First-principles data

| Crystal | Symmetry | Case | Functional | Remark | Result |
|---|---|---|---|---|---|
| TiAl2 | I4/mmm | - | r2SCAN | - | electronic density of states near the Fermi level (within about 0.2 eV) 0.459 states/eV per atom; mean Fermi speed 5.022 10⁵ m/s; orientationally averaged unscreened plasma frequency 4.842 eV; intraband plasma energy for polarisation parallel to the basal plane 5.054 eV; Drude plasma frequency for light polarized along c 4.386 eV; direction-averaged ρλ 13.13 10⁻¹⁶ Ω m² |
| Li2RhAl | F-43m | keeping the Li2RhGa lattice | PBEsol | - | electronic density of states near the Fermi level (within about 0.2 eV) 0.325 states/eV per atom; mean Fermi speed 7.908 10⁵ m/s |
| Ti2InC MAX phase | - | pressure: 5 GPa | PBE | - | electronic density of states near the Fermi level (within about 0.2 eV) 0.301 states/eV per atom |
| WTa3 | P4/mmm | - | PBEsol | - | electronic density of states near the Fermi level (within about 0.2 eV) 1.046 states/eV per atom; mean Fermi speed 5.728 10⁵ m/s; orientationally averaged unscreened plasma frequency 8.143 eV; intraband plasma energy for polarisation parallel to the basal plane 8.306 eV; Drude plasma frequency for light polarized along c 7.806 eV; direction-averaged ρλ 5.131 10⁻¹⁶ Ω m² |
| hexagonal HfB2 | - | pressure: 5 GPa | r2SCAN | - | electronic density of states near the Fermi level (within about 0.2 eV) 0.096 states/eV per atom |
| Pt | Fm-3m | - | r2SCAN | - | electronic density of states near the Fermi level (within about 0.2 eV) 1.772 states/eV per atom; mean Fermi speed 4.277 10⁵ m/s |
| Ba | Im-3m | -1.2% uniaxial strain along [111] | optB86b-vdW | - | electronic density of states near the Fermi level (within about 0.2 eV) 1.233 states/eV per atom; mean Fermi speed 4.039 10⁵ m/s; energy difference ΔE with respect to the unstrained lattice 0.766 meV/atom; uniaxial stress σ (positive in tension) -0.296 GPa |
| alpha-Sn | Fd-3m | +1% uniaxial strain along [111] | r2SCAN | - | electronic density of states near the Fermi level (within about 0.2 eV) 0.034 states/eV per atom; energy difference ΔE with respect to the unstrained lattice 0.847 meV/atom; uniaxial stress σ (positive in tension) 0.745 GPa |
| AlB2 | P6/mmm | - | r2SCAN | - | electronic density of states near the Fermi level (within about 0.2 eV) 0.116 states/eV per atom; orientationally averaged unscreened plasma frequency 9.157 eV; intraband plasma energy for polarisation parallel to the basal plane 8.396 eV; Drude plasma frequency for light polarized along c 10.51 eV; direction-averaged ρλ 9.212 10⁻¹⁶ Ω m²; ρ_0λ within the basal plane 11.28 10⁻¹⁶ Ω m² |
| RuCu2 | I4/mmm | - | LDA | - | electronic density of states near the Fermi level (within about 0.2 eV) 0.801 states/eV per atom; mean Fermi speed 4.253 10⁵ m/s |
| D022 VAl3 | I4/mmm | ε_[110] = -2.4%, uniaxial | LDA | doubtful | electronic density of states near the Fermi level (within about 0.2 eV) 0.205 states/eV per atom |
| LiNi2Si | Fm-3m | - | LDA | - | electronic density of states near the Fermi level (within about 0.2 eV) 0.546 states/eV per atom; mean Fermi speed 5.430 10⁵ m/s |
| V | Im-3m | - | PBE | - | electronic density of states near the Fermi level (within about 0.2 eV) 1.716 states/eV per atom; mean Fermi speed 4.081 10⁵ m/s |
| hexagonal close-packed Y | - | - | PW91 | - | electronic density of states near the Fermi level (within about 0.2 eV) 1.952 states/eV per atom; mean Fermi speed 2.767 10⁵ m/s |
| IrCuIn2 | P4/mmm | - | r2SCAN | - | electronic density of states near the Fermi level (within about 0.2 eV) 0.508 states/eV per atom; mean Fermi speed 4.601 10⁵ m/s; orientationally averaged unscreened plasma frequency 4.841 eV; intraband plasma energy for polarisation parallel to the basal plane 4.905 eV; Drude plasma frequency for light polarized along c 4.711 eV; direction-averaged ρλ 12.87 10⁻¹⁶ Ω m² |
| TiVC2 | P4/mmm | - | PBE | - | electronic density of states near the Fermi level (within about 0.2 eV) 0.408 states/eV per atom; mean Fermi speed 4.480 10⁵ m/s |